We ran r2SCAN+rVV10 on ZrCo2P2 (space group P-3m1) (at 3 GPa) and found that its theoretical E$_{gap}$ is 0.0 eV.
When ScNbCr$_4$ (space group F$\bar{4}$3m, cubic) is calculated with HSE, the theoretical E$_{gap}$ is 0.0 eV.